## titanium trialuminide in I4/mmm, randomly placed Ti atoms on Al sites, D022 structure, 3.1 per 100 lattice sites (4% of the Al sites), ferromagnetic starting moments
DFT (PBEsol) results
remark: relaxed without spin
minimum Ti–Ti nearest-neighbor distance: 2.70 Å
d_min(Ti–Al): 2.66 Å
minimum Al–Al nearest-neighbor distance: 2.68 Å